Simulation summary

DFT-r2SCAN predicts that PrAlO3 (space group Pm-3m) has a net spin moment of 0.40 μ_B/atom.
DFT-PBEsol predicts that a (001) film of copper(II) orthovanadate (Cu3V2O8) (approx. thickness 12 Å, S instead of the outermost O) has a net spin moment of 0.08 μ_B/atom.